Calculated properties

OsMgO<sub>4</sub> [Cmmm] | DFT (r2SCAN) | formation energy: -1.73 eV/atom
Al<sub>2</sub>Ca<sub>3</sub>Ge<sub>3</sub>O<sub>12</sub> garnet | DFT (r2SCAN) | formation energy: -2.78 eV/atom
FeZrSi [Pnma], ISPIN = 1 | DFT (r2SCAN) | formation energy: -0.63 eV/atom
Rb3TlF6 [I4/mmm] | DFT (r2SCAN) | formation energy: -2.55 eV/atom
Ge<sub>3</sub>SbTe<sub>6</sub> [P2<sub>1</sub>/m] | r²SCAN+D4 | formation energy: 0.02 eV/atom
HfLi<sub>2</sub>TeO<sub>6</sub> [R3] | DFT (r2SCAN) | formation energy: -2.33 eV/atom
Al<sub>3</sub>Zr<sub>4</sub>C<sub>6</sub> [P6<sub>3</sub>/mmc] | DFT (r2SCAN) | formation energy: -0.74 eV/atom
Au<sub>3</sub>Pd<sub>2</sub> [Cmcm] | DFT (r2SCAN) | formation energy: -0.10 eV/atom
SrP [P-62m] | LAK | formation energy: -1.21 eV/atom
3R-InCuO<sub>2</sub> | DFT (r2SCAN) | formation energy: -1.33 eV/atom
hexagonal Ge<sub>2</sub>Sb<sub>2</sub>Te<sub>5</sub> [P-3m1] | r²SCAN+D4 | formation energy: -0.07 eV/atom [measured: formation enthalpy -96.16 kJ/mol (layered tetradymite-like, 298 K, silver-saturated, extrapolated from 455-505 K, EMF of galvanic cells)]
Ni<sub>3</sub>Zr<sub>2</sub> [Fdd2] | DFT (r2SCAN) | formation energy: -0.40 eV/atom